Computed values

At the GGA-PBEsol level, a MgCoO3(0001) slab (R-3, No. 148) (13.5 Å film) shows a magnetization M of 0.20 μ_B/atom.

At the GGA-PBEsol level, an Y6MnAs2(10-10) slab (P-62m, No. 189) (13.5 Å film) shows a magnetization M of 0.03 μ_B/atom.